Simulation summary

Task: estimate the r2SCAN with HSE06 band edges result for Nb3In on SiGe(001) (remark: this method failed its lab check).
Answer: Schottky barrier height for electrons 0.48 eV and Schottky barrier height for holes 0.55 eV

Q: What does r2SCAN with HSE06 band edges give for the Ni3Si/ZnO(000-1) metal-semiconductor junction (remark: this method failed its lab check)?
A: The Schottky barrier height for electrons is -0.72 eV and the Schottky barrier height for holes is 3.22 eV.

Task: estimate the r2SCAN with HSE06 band edges result for Sc3Si5 on Si(001), with segregated Te (remark: this method failed its lab check).
Answer: Schottky barrier height for electrons 0.07 eV and Schottky barrier height for holes 1.05 eV

Task: estimate the r2SCAN with hybrid band edges result for amorphous La0.7B0.3O1.5 on GaAs (remark: a learned potential made the glass; this method failed its lab check).
Answer: conduction-edge offset (barrier for electrons) 2.252 eV and valence-edge offset (barrier for holes) 2.517 eV

Task: estimate the r2SCAN with HSE06 band edges result for YZn on Cd2SeTe(001) (remark: this method failed its lab check).
Answer: Schottky barrier height for electrons -0.34 eV and Schottky barrier height for holes 1.43 eV

Q: What does r2SCAN+rVV10 with HSE06 band edges give for ZrSiSe(001)/CsBr(110) (remark: this method failed a lab check: a barrier's change between two metals on one substrate)?
A: The Schottky barrier height for electrons is 3.99 eV and the Schottky barrier height for holes is 1.57 eV.

Task: estimate the r2SCAN with HSE06 band edges result for the PtGe/ZnTe(110) metal-semiconductor junction (remark: this method failed a lab check: a barrier's change between two contacts on one III–V crystal; this method failed a lab check: a barrier's change between two nitrides or other such compounds on Si or Ge).
Answer: Schottky barrier height for electrons 1.11 eV and Schottky barrier height for holes 0.85 eV

Q: What does r2SCAN with HSE06 band edges give for the NbCrN/Ge(111) metal-semiconductor junction (remark: this method failed its lab check)?
A: The Schottky barrier height for electrons is 0.50 eV and the Schottky barrier height for holes is 0.15 eV.